Calculated properties

* reaction Al(iPr-amd)* → Al* + iPr-amd* on Al/Cu-terminated θ-CuAl2(101), iPr-amd: N,N'-diisopropylacetamidinate: harmonic transition-state theory on optB88-vdW//rev-vdW-DF2 (remark: the same calculation in rev-vdW-DF2 missed its lab check on barriers; the saddle has no imaginary mode on a rigid slab; the surface itself rearranges) log10 of the forward rate constant in s⁻¹ (200 °C) 6.2, log10 of the forward rate constant in s⁻¹ (300 °C) 7.2, log10 of the forward rate constant in s⁻¹ (400 °C) 7.9, log10 of the backward rate constant in s⁻¹ (300 °C, per site at unit coverages) 9.0